Simulation summary

When the neutral $\mathrm{V_{Mo}}$ defect in triclinic MgMo$_3$S$_4$ [P$\bar{1}$, #2] is calculated with r2SCAN+rVV10 with the RPA's correction, the molybdenum vacancy energy E$_{vac}$ with the random-phase approximation (RPA) correction is 2.46 eV.